DFT results

1. kyanite (Al2SiO5) (space group P-1), -2.4% biaxial strain in the (100) plane: DFT-HSE06 calculated band gap Eg 8.04 eV; vs lab value: unstrained Al2SiO5 (kyanite, P-1): band gap = 9.4 eV (300 K, normal-incidence specular reflectance)
2. Ir3Ru2 (space group I4/mmm): DFT (LDA) calculated band gap Eg 0.00 eV